ZrTi5Zn4 in P4/mmm / DFT (r2SCAN) / Drude plasma energy ħΩ_p: 2.39 eV / rms band velocity at the Fermi level: 2.62 ×10⁵ m/s / λ × ρ0: 24.9 ×10⁻¹⁶ Ω m² / min. plasma freq.: 1.00 eV / highest plasma frequency ωp in any direction: 2.84 eV / ρλ product along the best axis: 18.1 ×10⁻¹⁶ Ω m²
Tl3PbIn3Br8 in R-3m / r2SCAN+rVV10 / Tl 6s electron count per atom (filled states): 2.0 / centroid of the occupied Tl 6s PDOS (E_VBM = 0): -4.45 eV / Tl 6p electron count per atom (filled states): 0.8 / Pb 6s electron count per atom (filled states): 2.0 / centroid of the occupied Pb 6s PDOS (E_VBM = 0): -7.50 eV / Pb 6p electron count per atom (filled states): 1.3
La3Pd7Cu2 in R-3m / DFT (r2SCAN) / mean La Bader volume: 21.1 Å3 / mean Pd Bader volume: 19.0 Å3 / mean Cu Bader volume: 13.6 Å3
La8As3SeS4 in R-3m / r2SCAN+rVV10 / reflectivity at 450 nm: 26 % / reflectivity at 550 nm: 20 % / reflectivity at 633 nm: 10 % / reflectivity at 650 nm: 9 %
Na2Mg2NiH6 in Pnma / DFT (r2SCAN) / mean Na Bader volume: 9.8 Å3 / mean Mg Bader volume: 6.2 Å3 / mean Ni Bader volume: 18.4 Å3 / mean H Bader volume: 12.7 Å3
YRh4Zn3 in P4/mmm / DFT (r2SCAN) (remark: metallic, and in good metals electrons carry most of the heat) / bulk/shear modulus ratio: 2.43 / longitudinal sound velocity: 5.07 km s⁻¹ / shear wave velocity: 2.61 km s⁻¹ / average speed of sound: 2.93 km s⁻¹ / Debye characteristic temperature: 354 K / amorphous limit of the lattice thermal conductivity: 0.95 W/m-K
Ta2Nb3Mo3 in Immm / DFT (r2SCAN) / stiffness coefficient c11: 353 GPa / stiffness coefficient c12: 145 GPa / stiffness coefficient c13: 146 GPa / stiffness coefficient c22: 287 GPa / stiffness coefficient c23: 187 GPa / stiffness coefficient c33: 336 GPa
Ca2LaSbO6 in R-3 / DFT (r2SCAN) / bulk/shear modulus ratio: 2.04 / longitudinal sound velocity: 6.50 km s⁻¹ / shear wave velocity: 3.54 km s⁻¹ / average speed of sound: 3.95 km s⁻¹ / Debye characteristic temperature: 482 K / amorphous limit of the lattice thermal conductivity: 1.3 W/m-K
MgTi4InC2 in P-6m2 / DFT (r2SCAN) / mean imaginary part of the interband dielectric function from 800 to 2500 nm: 27
C3H12NNaO8P2 in P-1 / r2SCAN+rVV10 / stiffness coefficient c45: -5.7 GPa / stiffness coefficient c46: -3.1 GPa / stiffness coefficient c56: 0.9 GPa
C15H12N4OS in P-1 / r2SCAN+rVV10 shifted to the HSE06 gap / direct absorption onset at α = 1 μm⁻¹: 3.63 eV / theoretical absorption threshold measured from the band-gap energy: 0.07 eV / direct absorption onset at α = 10 μm⁻¹: 3.95 eV / absorption coefficient at 589 nm from direct transitions: 0.00 per μm / ideal solar cell efficiency for a 0.5 μm thick absorber with direct absorption only: 0.8 %
CaCuSi3 in I4mm / DFT (r2SCAN) / formation enthalpy: -0.27 eV atom⁻¹
Pd2Al in Pnma / DFT (r2SCAN) / volume: 14.3 A^3/atom
RbInI4 in R3c / r2SCAN+rVV10 / electron DOS mass mde: 0.89 m_0 / effective density of states for electrons at room temperature: 2.1e+19 per cm³ / energy offset of the second conduction band from the first: 0.06 eV / hole mass: 4.1 m_0 / hole density-of-states effective mass: 4.4 m_0 / NV (300 K): 2.3e+20 per cm³
Sc6SnAs2Te3 in C2/m / DFT (r2SCAN) / theoretical energy band gap: 0.00 eV
(HNO3)(XeF2) in Pnma / r2SCAN+rVV10 shifted to the HSE06 gap / direct absorption onset at α = 1 μm⁻¹: 4.76 eV / theoretical absorption threshold measured from the band-gap energy: 0.10 eV / direct absorption onset at α = 10 μm⁻¹: 6.22 eV / absorption coefficient at 589 nm from direct transitions: 0.00 per μm / ideal solar cell efficiency for a 0.5 μm thick absorber with direct absorption only: 0.0 %
Mg5RhCu4 in P4/mmm / DFT (r2SCAN) / Rh 4d partial density of states at the Fermi level per eV per Rh atom: 0.36 / Cu 3d partial density of states at the Fermi level per eV per Cu atom: 0.055
Sr3Fe3NbSi2O14 in P321 / r2SCAN+U / bulk/shear modulus ratio: 2.68 / longitudinal sound velocity: 5.77 km s⁻¹ / shear wave velocity: 2.88 km s⁻¹ / average speed of sound: 3.23 km s⁻¹ / Debye characteristic temperature: 405 K / amorphous limit of the lattice thermal conductivity: 1.1 W/m-K
LaFeAl5 in P4/mmm / DFT (r2SCAN) / imaginary part of the interband dielectric function at 0.5 eV: 58 / imaginary part of the interband dielectric function at 0.75 eV: 46 / imaginary part of the interband dielectric function at 1 eV: 36 / imaginary part of the interband dielectric function at 1.25 eV: 36 / imaginary part of the interband dielectric function at 1.5 eV: 30 / imaginary part of the interband dielectric function at 2 eV: 27
MoGa12Al6 in R-3 / DFT (r2SCAN) / ρλ along the worst axis: 17.3 ×10⁻¹⁶ Ω m²
BiAuOS in P21 / DFT (r2SCAN) / electron DOS mass mde: 1.2 m_0 / effective density of states for electrons at room temperature: 3.1e+19 per cm³ / energy offset of the second conduction band from the first: 0.11 eV / hole mass: 0.90 m_0 / hole density-of-states effective mass: 1.0 m_0 / NV (300 K): 2.6e+19 per cm³
HfNi3 in R-3m / DFT (r2SCAN) / nearest-neighbour spacing d(Ni–Ni): 2.43 Å / minimum Hf–Ni interatomic distance: 2.62 Å
Hf3Ni2Si4 in C2/m / DFT (r2SCAN) / Bader partial charge averaged over Hf sites: 1.57 e / Bader partial charge averaged over Ni sites: -0.93 e / Bader partial charge averaged over Si sites: -0.72 e
Rb3Ca2PaO6 in C2/m / DFT (r2SCAN) / me*: 13.00 m_0
La5SnSb4 in I4/m / r2SCAN+rVV10 / real part of the dielectric constant at a wavelength of 633 nm: 5.9 / dielectric loss factor ε″ at 633 nm wavelength: 8.5
hafnium pyroarsenate (HfAs2O7) in C2/c / r2SCAN shifted to the HSE06 gap / direct absorption onset at α = 1 μm⁻¹: 6.56 eV / theoretical absorption threshold measured from the band-gap energy: 0.56 eV / direct absorption onset at α = 10 μm⁻¹: 6.86 eV / absorption coefficient at 589 nm from direct transitions: 0.00 per μm / ideal solar cell efficiency for a 0.5 μm thick absorber with direct absorption only: 0.0 %
K2ThF7 in C2/c / DFT (r2SCAN) / electric field gradient Vzz at K: 1.78 ×10²¹ V/m² / electric field gradient asymmetry η at the potassium nucleus: 0.40 / K NQCC (absolute value): 2.60 MHz / highest pure quadrupole resonance frequency of potassium: 1.33 MHz / electric field gradient Vzz at Th: 37.9 ×10²¹ V/m² / electric field gradient asymmetry η at the thorium nucleus: 0.90
KCeVCl6 in P-31c / r2SCAN+U+rVV10 shifted to the HSE06 gap / direct absorption onset at α = 1 μm⁻¹: 4.39 eV / theoretical absorption threshold measured from the band-gap energy: 0.56 eV / direct absorption onset at α = 10 μm⁻¹: 4.42 eV / absorption coefficient at 589 nm from direct transitions: 0.00 per μm / ideal solar cell efficiency for a 0.5 μm thick absorber with direct absorption only: 0.0 %
trirutile Al2TeO6 / GW (G0W0@r2SCAN) / theoretical smallest direct gap: 5.30 eV / renormalisation factor Z at the valence-band maximum: 0.80 / spectral weight of the quasiparticle peak at the CBM: 0.84 / theoretical band gap with SOC: 5.31 eV / theoretical minimum direct band gap with spin-orbit coupling: 5.31 eV
YbFeRhGe2 in I-4m2 / DFT (r2SCAN) / minimum Fe–Ge interatomic distance: 2.44 Å / minimum Rh–Ge interatomic distance: 2.44 Å / minimum Yb–Ge interatomic distance: 3.10 Å
C6H16CdN2O11 in C2/c / r2SCAN+rVV10 shifted to the HSE06 gap / direct absorption onset at α = 1 μm⁻¹: 5.36 eV / theoretical absorption threshold measured from the band-gap energy: 0.06 eV / direct absorption onset at α = 10 μm⁻¹: 5.60 eV / absorption coefficient at 589 nm from direct transitions: 0.00 per μm / ideal solar cell efficiency for a 0.5 μm thick absorber with direct absorption only: 0.0 %
Y2AlTe in Cmcm / r2SCAN+rVV10 / theoretical band gap with SOC: 0.00 eV